Formula; Symmetry; Theory; Shear elastic modulus [GPa]; Elastic modulus (E) [GPa]
Er₃Li₈Na₃O₁₀; C2/c, no. 15; DFT (r2SCAN); 74; 179